With r2SCAN meta-GGA, we obtain for an O vacancy with added NH near the interface of amorphous Al2O3 on amorphous InGaZn4O7 (0.2 Å into the amorphous Al2O3 from interface 1) (remark: one site in one model; a nearby site is lower; a lower state of another sort isn't counted; a lower structure may be missing; not checked against measurements) an energy of the passivating reaction with atom exchange against N2 and H2 molecules (negative when exothermic), Fermi level mid-gap in amorphous InGaZn4O7 of 0.13 eV and an energy of the passivation reaction with NH3 that releases H2 (negative = exothermic), E_F at midgap of amorphous InGaZn4O7 of 1.12 eV.
Calculations on an O vacancy with added NH near the interface of amorphous Al2O3 on amorphous InGaZnO4 (0.7 Å into the amorphous InGaZnO4 from interface 2) with r2SCAN meta-GGA (remark: one site in one model; a lower structure may be missing; not checked against measurements) yield an energy of the passivating reaction with atom exchange against N2 and H2 molecules (negative when exothermic), Fermi level mid-gap in amorphous InGaZnO4 of 0.24 eV and an energy of the passivation reaction with NH3 that releases H2 (negative = exothermic), E_F at midgap of amorphous InGaZnO4 of 1.23 eV.
Calculations on an O vacancy with an extra NH near the interface between amorphous InGaZnO4 and its amorphous SiO2 overlayer (structural model 2) (5.7 Å into the amorphous SiO2 from interface 1) with HISS (remark: one site in one model; not checked against measurements) yield an energy of the passivating reaction with atom exchange against N2 and H2 molecules (negative when exothermic), Fermi level mid-gap in amorphous InGaZnO4 of -2.00 eV and an energy of the passivation reaction with NH3 that releases H2 (negative = exothermic), E_F at midgap of amorphous InGaZnO4 of -0.77 eV.